Relaxed structures from a DFT study of Si on C's site near the interface of nitrided SiO2 on the polar faces of 4H-SiC

They can include metastable forms and reference structures, such as a clean host or a free molecule. Learned potentials proposed many of the starting structures, and made any amorphous part.

A periodic cell (C165H6N26O124Si245), relaxed in HSE06:
566
Lattice="10.6704 11.089 0 -11.524 11.089 0 -0.4669 -0.38 26.8402" pbc="T T T"
Si -5.175 17.608 0.433
C -3.532 11.757 0.566
C 7.568 11.811 0.565
C 3.227 7.32 0.703
C 0.176 7.951 0.69
C -9.5 13.14 0.728
C 1.606 13.155 0.734
C 2.862 18.379 0.711
C -0.223 19.034 0.696
C -0.965 2.943 0.828
C -4.761 6.515 0.77
C -1.386 14.015 0.825
C 1.207 5.061 0.884
N -2.731 8.778 0.915
N 8.438 8.868 0.922
N -5.692 9.556 0.902
N 5.38 9.681 0.9
N -0.557 10.968 0.925
N 10.566 10.992 0.929
C 0.818 16.141 0.89
N -1.852 5.823 1.035
N -8.644 10.246 0.971
N 2.437 10.269 0.968
N -6.52 12.44 0.963
N 4.574 12.508 0.957
N -4.407 14.612 1.014
N 6.674 14.706 1.002
N -7.39 15.305 1.004
N 3.776 15.385 1.005
N -2.185 16.889 1.047
Si -6.07 7.848 1.308
Si 4.911 8.01 1.305
Si 1.95 8.568 1.335
Si -1.064 9.287 1.315
Si -3.995 9.993 1.283
Si 7.112 10.044 1.282
Si -1.796 12.214 1.334
Si 9.31 12.233 1.334
Si 1.569 19.637 1.349
Si -1.438 20.416 1.333
Si 0.767 3.333 1.446
Si 2.936 5.514 1.441
Si -3.054 7.072 1.427
Si -6.958 10.743 1.399
Si 4.118 10.822 1.399
Si -9.937 11.417 1.386
Si 1.142 11.423 1.385
Si -4.833 12.936 1.387
Si 6.256 13.008 1.376
Si -7.789 13.635 1.401
Si 3.329 13.701 1.394
Si 0.345 14.42 1.447
Si -3.303 18.225 1.43
Si -2.319 4.139 1.46
Si -0.166 6.252 1.485
Si -2.732 15.208 1.461
Si -5.727 15.712 1.47
Si 5.422 15.872 1.465
Si 2.533 16.609 1.454
Si -0.53 17.329 1.499
C -6.103 7.768 3.221
C 4.99 7.794 3.214
C 1.989 8.5 3.235
C -0.974 9.237 3.225
C -3.969 10.022 3.209
C 7.131 10.038 3.203
C -1.843 12.22 3.235
C 9.261 12.224 3.234
C 1.567 19.585 3.248
C -1.383 20.336 3.241
C 0.75 3.333 3.311
C -2.263 4.088 3.322
C 2.883 5.564 3.306
C -0.12 6.289 3.334
C -3.119 7.054 3.299
C -6.955 10.723 3.281
C 4.13 10.751 3.279
C -9.939 11.468 3.274
C 1.146 11.474 3.272
C -4.815 12.925 3.276
C 6.285 12.949 3.263
C -7.812 13.663 3.292
C 3.282 13.689 3.285
C 0.32 14.424 3.313
C -2.689 15.173 3.321
C -5.673 15.892 3.328
C 5.433 15.918 3.327
C 2.461 16.656 3.32
C -0.528 17.38 3.348
C -3.519 18.155 3.296
Si 0.305 1.605 3.902
Si 2.458 3.826 3.928
Si -0.546 4.561 3.937
Si -3.538 5.327 3.942
Si 4.585 6.066 3.901
Si 1.591 6.789 3.917
Si -1.408 7.538 3.92
Si -4.398 8.293 3.879
Si 6.706 8.303 3.859
Si -7.387 8.999 3.885
Si 3.701 9.018 3.882
Si 0.719 9.742 3.885
Si -2.261 10.484 3.863
Si 8.843 10.489 3.864
Si -5.248 11.216 3.907
Si 5.846 11.235 3.896
Si -8.235 11.949 3.922
Si 2.851 11.97 3.917
Si -0.132 12.697 3.903
Si -3.12 13.436 3.909
Si 7.983 13.442 3.908
Si -6.099 14.159 3.93
Si 5 14.181 3.918
Si 2.026 14.924 3.934
Si -0.973 15.653 3.94
Si -3.965 16.417 3.92
Si 4.161 17.151 3.928
Si 1.175 17.878 3.935
Si -1.814 18.633 3.933
Si 0.305 20.83 3.898
C 0.303 1.607 5.791
C 2.45 3.834 5.808
C -0.546 4.569 5.813
C -3.538 5.324 5.818
C 4.583 6.066 5.792
C 1.589 6.793 5.805
C -1.409 7.537 5.803
C -4.402 8.28 5.784
C 6.697 8.284 5.771
C -7.385 9 5.789
C 3.707 9.009 5.785
C 0.726 9.737 5.782
C -2.261 10.478 5.766
C 8.838 10.481 5.766
C -5.248 11.221 5.802
C 5.849 11.228 5.794
C -8.232 11.958 5.809
C 2.86 11.967 5.805
C -0.129 12.698 5.792
C -3.113 13.439 5.798
C 7.987 13.44 5.797
C -6.091 14.176 5.81
C 5.006 14.182 5.803
C 2.02 14.926 5.814
C -0.974 15.659 5.816
C -3.966 16.416 5.803
C 4.156 17.151 5.81
C 1.166 17.881 5.819
C -1.829 18.628 5.812
C 0.305 20.826 5.791
Si 0.739 3.335 6.416
Si -2.261 4.083 6.414
Si 2.88 5.565 6.416
Si -0.126 6.305 6.415
Si -3.117 7.049 6.427
Si -6.101 7.782 6.429
Si 4.996 7.786 6.416
Si 2.007 8.514 6.428
Si -0.979 9.258 6.418
Si -3.967 9.995 6.417
Si 7.13 9.998 6.41
Si -6.955 10.724 6.427
Si 4.14 10.732 6.421
Si -9.941 11.458 6.411
Si 1.152 11.46 6.407
Si -1.835 12.198 6.402
Si 9.265 12.199 6.402
Si -4.816 12.944 6.429
Si 6.281 12.949 6.425
Si -7.796 13.687 6.423
Si 3.301 13.692 6.422
Si 0.309 14.425 6.418
Si -2.692 15.175 6.41
Si -5.671 15.914 6.421
Si 5.428 15.912 6.432
Si 2.453 16.653 6.428
Si -0.55 17.393 6.422
Si -3.544 18.14 6.42
Si 1.584 19.602 6.437
Si -1.403 20.349 6.422
C -1.406 1.104 8.279
C 0.738 3.337 8.296
C -2.268 4.089 8.285
C -5.247 4.821 8.318
C 2.881 5.564 8.294
C -0.131 6.31 8.29
C -3.114 7.045 8.318
C -6.103 7.777 8.318
C 4.994 7.779 8.309
C -9.09 8.512 8.331
C 2.006 8.512 8.324
C -0.977 9.261 8.31
C -3.968 9.993 8.308
C 7.128 9.995 8.304
C -6.956 10.725 8.32
C 4.14 10.728 8.316
C -9.939 11.454 8.288
C 1.157 11.453 8.284
C -1.834 12.192 8.278
C -4.816 12.95 8.314
C 6.281 12.951 8.313
C -7.79 13.693 8.298
C 3.308 13.693 8.298
C 0.31 14.426 8.297
C -2.697 15.179 8.281
C -5.675 15.912 8.31
C 2.454 16.651 8.303
C -0.558 17.398 8.294
C -3.542 18.135 8.312
C -1.403 20.351 8.313
Si -1.003 2.838 8.868
Si -3.964 3.592 8.94
Si 1.167 5.097 8.889
Si -1.827 5.804 8.934
Si -4.823 6.546 8.948
Si -2.682 8.772 8.942
Si 5.421 9.495 8.946
Si -11.639 10.984 8.939
Si -0.542 10.984 8.937
Si -3.536 11.717 8.937
Si 7.561 11.718 8.936
Si -6.525 12.455 8.942
Si 4.572 12.455 8.943
Si -9.488 13.168 8.89
Si 1.61 13.167 8.89
Si -1.431 13.927 8.866
Si -4.392 14.683 8.935
Si -7.378 15.418 8.948
Si 0.739 16.185 8.893
Si -2.255 16.895 8.933
Si -5.251 17.637 8.942
Si -3.111 19.862 8.94
Si -7.807 7.279 8.962
Si 3.29 7.28 8.955
Si 0.293 8.022 8.953
Si -5.675 9.494 8.95
Si -8.666 10.236 8.96
Si 2.431 10.236 8.956
Si 3.72 15.416 8.953
Si -0.134 19.111 8.956
C -1.011 2.835 10.715
C 1.168 5.109 10.748
C -9.477 13.157 10.748
C 1.621 13.156 10.748
C -1.439 13.925 10.713
C -3.957 3.598 10.832
C -1.823 5.801 10.834
C -4.82 6.544 10.841
C -2.68 8.779 10.833
C -5.681 9.483 10.847
C 5.415 9.484 10.845
C -11.632 10.993 10.841
C -0.534 10.993 10.84
C -3.534 11.722 10.831
C 7.563 11.723 10.831
C -6.53 12.455 10.833
C 4.567 12.455 10.835
C -4.385 14.688 10.827
C 0.74 16.197 10.751
C -2.251 16.891 10.832
C -5.248 17.635 10.837
C -3.109 19.869 10.832
C -7.816 7.27 10.864
C 3.281 7.271 10.86
C 0.28 8.018 10.859
C -8.673 10.23 10.866
C 2.424 10.229 10.865
C -7.375 15.419 10.854
C 3.722 15.417 10.858
C -0.147 19.107 10.861
Si 0.733 3.336 11.14
Si 0.306 14.424 11.14
Si -1.388 1.145 11.436
Si -2.23 4.064 11.438
Si -3.105 7.048 11.434
Si -1.814 12.234 11.434
Si -4.823 12.963 11.435
Si 6.274 12.963 11.44
Si -2.657 15.154 11.434
Si -3.533 18.138 11.433
Si -5.231 4.822 11.478
Si 2.845 5.542 11.487
Si -0.119 6.277 11.487
Si -6.11 7.751 11.492
Si 4.987 7.752 11.491
Si -9.112 8.496 11.484
Si 1.985 8.496 11.484
Si -0.978 9.282 11.474
Si -3.976 10 11.451
Si 7.12 10 11.452
Si -6.956 10.726 11.457
Si 4.141 10.726 11.46
Si -9.934 11.485 11.501
Si 1.164 11.485 11.502
Si -7.818 13.691 11.457
Si 3.279 13.69 11.461
Si -5.657 15.913 11.475
Si 2.419 16.629 11.489
Si -0.547 17.365 11.486
Si -1.406 20.371 11.475
C 0.733 3.331 12.863
C 0.307 14.418 12.863
C -1.37 1.173 13.333
C -3.098 7.06 13.296
C -3.986 10.01 13.335
C 7.109 10.011 13.337
C -6.959 10.712 13.343
C 4.136 10.712 13.349
C -1.796 12.262 13.331
C -4.839 12.975 13.302
C 6.257 12.975 13.307
C -2.62 15.139 13.349
C -3.524 18.149 13.296
C -2.194 4.051 13.355
C -5.191 4.832 13.391
C 2.823 5.503 13.422
C -0.129 6.253 13.439
C -6.128 7.721 13.411
C 4.968 7.722 13.412
C -9.129 8.485 13.366
C 1.967 8.485 13.368
C -0.985 9.315 13.381
C -7.836 13.704 13.362
C 3.261 13.703 13.368
C -5.616 15.922 13.388
C 2.397 16.59 13.422
C -0.555 17.341 13.436
C -1.412 20.404 13.383
C -9.933 11.507 13.485
C 1.165 11.507 13.488
Si 0.358 1.842 13.886
Si -2.691 2.359 13.922
Si 2.211 3.738 13.877
Si -0.373 4.384 13.892
Si -3.433 5.334 13.918
Si -7.412 8.984 13.92
Si 3.682 8.983 13.925
Si -2.295 10.557 13.94
Si 8.802 10.556 13.942
Si -5.267 11.251 13.933
Si 5.827 11.252 13.941
Si -0.069 12.931 13.887
Si -3.117 13.448 13.917
Si 1.783 14.826 13.878
Si -0.8 15.472 13.889
Si -3.856 16.422 13.917
Si 4.551 5.961 14.048
Si -1.42 7.585 13.951
Si -4.397 8.265 13.963
Si 6.7 8.265 13.964
Si -8.19 11.979 13.989
Si 2.907 11.979 14.001
Si -6.102 14.218 13.98
Si 4.994 14.218 13.987
Si -1.844 18.673 13.951
Si -6.547 5.961 14.05
Si 1.566 6.734 14.077
Si -10.378 9.744 14.061
Si 0.717 9.745 14.062
Si 1.141 17.823 14.072
C 0.736 3.301 15.176
C 0.307 14.39 15.175
H -4.384 8.262 15.443
H 6.715 8.26 15.444
O -3.147 5.463 15.53
O -7.608 8.944 15.541
O 3.48 8.94 15.546
O -3.554 16.543 15.528
O -2.71 2.193 15.561
O -2.548 10.745 15.574
O 8.545 10.743 15.575
O -7.886 12.058 15.609
O 3.213 12.062 15.623
O -3.137 13.283 15.555
O 4.542 5.668 15.685
N -1.597 7.786 15.662
N -5.222 11.5 15.673
N 5.871 11.505 15.682
N -6.149 14.191 15.739
N 4.946 14.196 15.748
O 4.116 16.761 15.689
N -2.009 18.866 15.663
N 0.732 9.431 15.807
N 1.211 17.887 15.846
N 0.316 20.517 15.804
N 1.627 6.801 15.856
Si -3.605 11.85 16.182
Si 7.491 11.848 16.186
H 0.721 3.273 16.264
Si -8.961 8.438 16.275
Si 2.124 8.443 16.283
Si -6.469 12.55 16.267
Si 4.628 12.559 16.285
H 0.291 14.362 16.263
Si -2.117 6.331 16.422
Si -2.526 17.412 16.424
O -0.747 5.454 16.683
Si -0.623 8.784 16.689
Si -6.514 15.579 16.721
Si 4.583 15.586 16.73
O -1.155 16.537 16.697
Si -1.032 19.861 16.688
Si 0.6 6.264 17.163
Si 0.2 17.345 17.163
O -4.981 5.189 17.703
O -2.883 6.779 17.742
O 0.024 7.69 17.711
O -5.409 16.271 17.696
O -3.308 17.867 17.732
O -0.381 18.769 17.709
O -8.502 8.429 17.801
O 2.577 8.447 17.811
O -1.32 9.701 17.823
O -3.618 11.97 17.761
O 7.478 11.959 17.765
O -7.601 15.006 17.822
O 3.502 15.018 17.839
O -1.726 20.78 17.819
O -6.635 12.581 17.876
O 4.476 12.606 17.9
Si -4.233 6.365 18.513
Si -4.647 17.434 18.511
O 1.132 5.662 18.594
O 0.781 16.746 18.576
O -5.148 7.691 18.681
O 5.968 7.669 18.715
Si -7.539 13.649 18.718
O 0.249 0.671 18.838
O -0.14 11.747 18.821
Si 3.572 13.672 18.751
O -9.028 13.07 18.93
O 2.089 13.077 18.956
Si -1.084 10.483 19.213
Si -1.518 21.557 19.213
Si -8.639 8.859 19.333
O -5.068 10.349 19.308
O 6.005 10.339 19.305
O -9.06 10.418 19.343
Si -3.903 11.481 19.263
Si 7.184 11.457 19.261
Si 2.462 8.858 19.352
O 2.077 10.426 19.393
Si -9.822 11.832 19.552
Si 1.296 11.834 19.569
Si 5.53 8.839 19.746
Si -5.572 8.854 19.728
O 8.551 10.791 19.754
O -2.523 10.851 19.769
O -3.682 5.834 19.928
O -4.07 16.87 19.902
Si 0.647 6.393 20
O -7.162 8.803 19.971
O 3.94 8.758 19.985
O -1.353 17.227 20.01
Si 0.276 17.45 19.992
O -0.992 6.241 20.098
O 1.414 7.842 20.071
O -4.113 12.82 20.136
O 6.995 12.796 20.138
O 1.005 18.92 20.065
O -6.887 13.813 20.172
O 4.19 13.865 20.222
O -0.382 9.835 20.562
O -0.812 20.918 20.565
Si -2.314 5.519 20.731
Si -2.689 16.598 20.698
O -2.187 3.891 20.8
O -2.638 14.978 20.909
O -4.897 8.467 21.134
O 6.222 8.495 21.158
O -10.099 11.962 21.155
O 0.983 11.975 21.164
Si -3.179 2.712 21.316
O 1.13 5.668 21.366
Si -3.647 13.786 21.359
O 0.744 16.767 21.39
Si -6.438 13.608 21.701
Si 4.7 13.698 21.742
Si -10.891 10.698 21.825
Si 0.201 10.702 21.828
O -5.045 14.414 21.913
O 6.118 14.471 21.874
O 7.603 10.492 22.139
O -2.822 17.337 22.115
O -2.546 6.072 22.222
O -3.488 10.408 22.159
O -6.084 12.087 22.152
O 5.011 12.166 22.186
O -2.433 1.884 22.494
Si -4.482 9.192 22.497
Si 6.648 9.254 22.5
O -2.916 12.916 22.515
O -7.677 14.035 22.63
O -0.568 0.088 22.767
O -9.844 9.934 22.798
O 1.252 9.94 22.797
O -1.007 11.164 22.769
O 3.569 14.214 22.755
Si 1.212 5.744 22.969
Si -2.565 11.414 23.008
Si 8.549 11.465 22.998
Si 0.853 16.863 22.996
O -5.147 16.932 23.241
O -5.755 9.778 23.291
O 5.374 9.831 23.297
Si -3.744 17.749 23.35
O 1.734 4.299 23.436
O -3.735 8.133 23.409
O 7.46 8.231 23.41
Si -3.378 6.578 23.488
O 2.248 6.871 23.457
O 1.404 15.445 23.507
O 1.907 17.992 23.462
Si -6.23 11.289 23.553
Si 4.869 11.332 23.565
O -4.725 5.703 23.685
O -0.159 6.086 23.737
O -0.52 17.191 23.768
Si 3.102 3.6 23.89
O -7.786 11.277 23.901
O 3.31 11.279 23.896
Si 2.751 14.751 24.028
Si -9.071 10.357 24.164
Si 2.03 10.352 24.163
O 4.169 4.69 24.418
Si 5.268 5.861 24.404
O 4.545 7.311 24.444
O -2.907 11.085 24.573
O 8.189 11.136 24.56
O -6.532 7.318 24.71
Si 2.97 7.499 24.745
O -2.93 17.524 24.714
Si -5.824 5.864 24.846
O -2.49 6.515 24.819
Si -8.129 7.515 24.805
O -5.377 11.941 24.788
O 5.71 11.979 24.81
O 3.747 15.777 24.783
O -8.575 9.042 24.933
O 2.528 9.024 24.913
O -8.9 13.653 25.041
Si -1 6.043 25.115
O -10.013 11.237 25.128
O 1.093 11.223 25.141
O 2.214 13.628 25.063
Si -1.434 17.117 25.101
O -0.056 2.168 25.238
O -0.476 13.242 25.234
O -2.826 2.38 25.377
O -3.244 13.429 25.378
O -1.124 4.471 25.507
Si -3.92 11.932 25.529
Si 7.177 11.971 25.528
O -1.545 15.542 25.496
Si 1.427 1.664 25.688
Si 1.004 12.744 25.695
O -5.389 16.818 25.737
Si -1.786 13.984 25.849
Si -1.363 2.914 25.854
O 2.647 6.7 26.127
O -0.303 7.135 26.135
O -0.799 18.231 26.141
O -5.005 5.864 26.23
O 2.091 17.802 26.151
H 0.778 4.685 26.635
H 0.38 15.776 26.64
